Calculated properties

Calculations on gaseous BMe2(iPr) with PBE0-D3(BJ) yield a r_min(B–C), centre to ligand of 1.567 angstrom, a longest B–C coordination distance at the B center of 1.578 angstrom, an intrinsic atomic orbital (IAO) charge of the central B atom of 0.39 e and a q_Bader(B), central atom of 1.99 e.